crystal	space group	system	functional	result
BaSiF6	R-3m	-	DFT-PBEsol	minimum optical phonon frequency ω$_{min}$ at the Γ point (imaginary modes negative) 21.88 cm^-1; relative permittivity ε$_{r}$ (electronic contribution, averaged over directions) 2.282; directionally averaged long-wavelength refractive index 1.511; signed birefringence (n$_{ε}$ − n$_{ω}$) 0.030
Ca3Hf3Sb2P4	P-1	-	DFT-PBEsol	minimum optical phonon frequency ω$_{min}$ at the Γ point (imaginary modes negative) 75.32 cm^-1
Hg$_{5}$Se$_{4}$Te	R3m	uniaxial strain ∥ [0001]: +1.2%	Stillinger-Weber (force field)	minimum optical phonon frequency ω$_{min}$ at the Γ point (imaginary modes negative) 24.26 cm^-1
InGaMgO$_{4}$	R3m	-	DFT-r2SCAN	minimum optical phonon frequency ω$_{min}$ at the Γ point (imaginary modes negative) 101.3 cm^-1